Computed values

With HSE06 hybrid DFT, we obtain for the (110) surface of Hf4NiGe4 in C2/m (3.5 Å film) (remark: doubtful: it includes the strain energy of another functional's geometry) a surface energy of 2.1 J/m².

With OFR2, we obtain for the Zr_Pt[0] defect (next to 3 Se and 3 Te) in ZrPtSe2Te2 in P3m1 (36-atom cell, from the pure elements) (remark: doubtful: it includes the strain energy of another functional's geometry) a defect formation energy of -1.3 eV.

With rVV10, we obtain for a 2D form of Lu2PbCl2 in R-3m (1 layer) an energy of formation of -1.3 eV per atom.

Calculations on ScCu5Ga6Si in P1 (far pair) with r2SCAN meta-GGA yield a density of states within about 0.4 eV of the Fermi level of 0.251 states/eV per atom.

With r2SCAN+D3(BJ)-ATM, we obtain for the V_In[0] defect (site 6 of 8) in ordered InAs0.375Sb0.625 in R3m (48-atom cell) (remark: doubtful) a net spin moment of the cell of 0.377 μB and a largest spin moment on one atom of 0.060 μB.

Calculations on a (1 0 0) slab of ordered PbSe0.4Te0.6 in Immm (6.7 Å film) with DFT (PBEsol) (remark: doubtful: the cells may differ in a second way, such as a distortion that only some of them made, so their differences needn't come from the stated change) yield a surface energy of 0.5 J/m².

With vdW-DF-C09, we obtain for the (001) surface of BiGaO3 in P21/c (15.1 Å film) an electron affinity of 2.7 eV.

Calculations on a (0 1 0) slab of YRhGa in Pnma (4.3 Å film) with r2SCAN+SOC yield a work function of 3.6 eV.

Calculations on a 2D form of Sn3PtS8 in P2/m (2 layers) with rev-vdW-DF2 yield a cleavage energy of 0.3 J/m².

With rigid-ion Morse (force field), we obtain for ordered Ge0.5Si0.5O2 in P-421m a volume of 9 Å³ per atom.

Calculations on a 2D form of BiSb5SeTe8 in Cm (2 layers) with HSEsol (remark: doubtful) yield an electron affinity of 4.3 eV.

With DFT-LDA, we obtain for Ta substituting for V (site 1 of 3) in TiV3O8 in P1 (1 in 9) (remark: doubtful: it includes the strain energy of another functional's geometry) a substitution energy of -1.5 eV.

Calculations on the V_Co[0] defect (next to 5 Hf and 3 Zr) in ordered Hf0.75Zr0.25Co in R-3m (32-atom cell, from the pure elements) with r2SCAN+rVV10 (remark: doubtful: it includes the strain energy of another functional's geometry) yield a defect formation energy of 1.9 eV.

Calculations on the S_As[0] defect in ScAsS in P4/nmm (48-atom cell) with r2SCAN meta-GGA yield a mean outward shift of the defect site's first shell of neighbours of 0.013 Å and a largest shift of a host atom of 0.025 Å.

With DFT (PBEsol), we obtain for a (0 1 0) slab of PdNi2Ge2 in Pm (5.5 Å film) a density of states within about 0.2 eV of the Fermi level of 0.655 states/eV per atom.

With DFT-LDA, we obtain for the W_Bi defect in Sc5Bi3S in P63/mcm (16.7% W) a density of states within about 0.4 eV of the Fermi level of 0.678 states/eV per atom.

With r2SCAN meta-GGA, we obtain for a (0 0 1) slab of V5Se2S2 in C2/m (19.3 Å film) a mean distance to the nearest neighbour of 2.383 Å, a distance between the film's outermost nuclei of 17.68 Å and a shortest distance between two atoms of 2.315 Å.

Calculations on In2AlN3 in P-3m1 with HISS yield a calculated smallest direct gap of 3.128 eV.

With DFT (PBEsol), we obtain for Co2Ni2CuRu2 in Pm a net moment of 0.3 μB per atom.

With DD-r2SCANH, we obtain for the Br_Se defect (site 2 of 5) in ordered Ga0.875Al0.125Te0.375Se0.625 in P3m1 (1 in 15) a largest spin moment on one atom of 0.074 μB.

With r2SCAN meta-GGA, we obtain for a (1 0 0) slab of PdAuAgIn in I-4m2 (6.2 Å film) a mean distance to the nearest neighbour of 2.798 Å, a distance between the film's outermost nuclei of 4.514 Å and a shortest distance between two atoms of 2.734 Å.

With WC, we obtain for LiVO2 in I41/amd a density of states within about 0.4 eV of the Fermi level of 0.490 states/eV per atom and a largest spin moment on one atom of 1.461 μB.

Calculations on a neutral In-on-Ga antisite in In2Ga2S3Se3 in C2 (30-atom cell) with DFT (PBEsol) yield a density of states within about 0.4 eV of the Fermi level of 0.233 states/eV per atom.

Calculations on Ba2Sr2Bi2S in I4/mmm with DFT-LDA yield a hole mass (harmonic mean over directions) of 0.386 m_e.